When Rb<sub>3</sub>ReO<sub>5</sub> in P2<sub>1</sub>, no. 4 is calculated with r2SCAN0 (remark: without LO-TO splitting), the highest phonon wavenumber at q = 0 (without LO–TO splitting) is 927 1/cm.
When BiS in Fm-3m is calculated with DFT (PBEsol), the atomic volume is 25.1 Å³/atom.
When B2 NiAl is calculated with DFT (r2SCAN), the net spin moment is 0.00 μB per atom.
We ran DFT (r2SCAN) on hexagonal NbB<sub>2</sub> (spin-orbit: if heavy) and found that its ω<sub>log</sub> (r2SCAN, with any SOC correction) is 30.1 meV, its clean-limit London penetration depth (r2SCAN, with any spin-orbit correction) is 31 nm, its ξ<sub>0</sub> (clean limit, r2SCAN + any SOC correction) is 53 nm, its r2SCAN pairing gap variation over the Fermi surface, with spin-orbit correction if any is 50 % and its product λ⟨ω²⟩ of EPC constant and mean square phonon frequency in r2SCAN, with any SOC correction is 1533 meV².
We ran AMSET without the carriers' screening of phonons (r2SCAN's bands fitted to HSE06's, with spin-orbit coupling) on In4S3 in Cmc21 (temperature: 600, bands: hse06, carriers: holes, doping: 19) and found that its p-type carrier mobility at 600 K computed with AMSET is 17 cm2/V·s, its AMSET-calculated p-type mobility at 600 K along the axis with the second-highest mobility is 10 cm2/V·s, its relative contribution of polar optical phonons to hole scattering in the pure crystal at 600 K is 94 %, its polar optical phonon scattering rate of holes in the pure crystal at 600 K is 173.5 per ps, its hole mobility at p = 10¹⁹ cm⁻³ and 600 K (AMSET) is 16 cm2/V·s and its σ (p = 10¹⁹ cm⁻³, 600 K, AMSET) is 25 S/cm.
When Sr<sub>3</sub>PbSeS<sub>3</sub> in P4/mmm, no. 123 is calculated with hybrid DFT (HSE06), the calculated bandgap is 1.83 eV.
We ran DFT (r2SCAN) on the (100) surface of YCoC in P4/mmm and found that its WF is 3.60 eV.
When ScTi3B6 in Amm2 is calculated with DFT (r2SCAN), the rigidity modulus is 218 GPa and the modulus of elasticity is 493 GPa.
We ran DFT (r2SCAN) on Sr3GeN2 in P4/mbm and found that its density ρ is 4.60 g/cm3, its energy above the lowest-energy combination of other phases is 51 meV/atom, its cohesive energy (E<sub>coh</sub>) is 3.85 eV/atom and its electronic density of states at the Fermi level N(E<sub>F</sub>) is 0.18 per eV per atom.
When Ta<sub>3</sub>Ru<sub>2</sub> in P4/m, no. 83 is calculated with DFT (PBEsol), the rigidity modulus is 83 GPa and the modulus of elasticity is 226 GPa.
When Au<sub>3</sub>AsS<sub>3</sub> in R3c, no. 161 (temperature: 600, bands: hse06, carriers: electrons, doping: 19) is calculated with strained cells' stresses (r2SCAN+rVV10), the AMSET input longitudinal modulus is 58 GPa.
When Sc<sub>6</sub>Zr<sub>2</sub>N<sub>7</sub> in Fm-3m, no. 225 is calculated with phonons alone in r2SCAN, at 300 K, the electron λ<sub>mfp</sub> (300 K, r2SCAN) is 10.3 nm.
When W<sub>3</sub>B<sub>2</sub>C in Cmcm, no. 63 is calculated with r2SCAN+D4, the density ρ is 15.50 g/cm3, the energy above the lowest-energy combination of other phases is 440 meV/atom and the electronic density of states at the Fermi level N(E<sub>F</sub>) is 0.47 per eV per atom.
We ran r2SCAN+rVV10 on Cs3P7 in R3 and found that its net spin moment is 0.00 μB per atom.
When Ta<sub>2</sub>ReMn in Fm-3m, no. 225 is calculated with r2SCAN+rVV10, the rigidity modulus is 139 GPa and the modulus of elasticity is 357 GPa.
When ZrRuTe in F-43m is calculated with r2SCAN+rVV10, the density ρ is 8.61 g/cm3, the energy above the lowest-energy combination of other phases is -61 meV/atom and the cohesive energy (E<sub>coh</sub>) is 5.89 eV/atom.